crystal  space group  method  remark  energy of mixing from Cd2HgSe2Te and Zn2HgSe2Te in the P3m1 structure [meV/atom]
CdHg<sub>2</sub>Se<sub>4</sub>Te<sub>2</sub>Zn<sub>3</sub>  Cm  SG4  doubtful: it includes the strain energy of another functional's geometry  7.646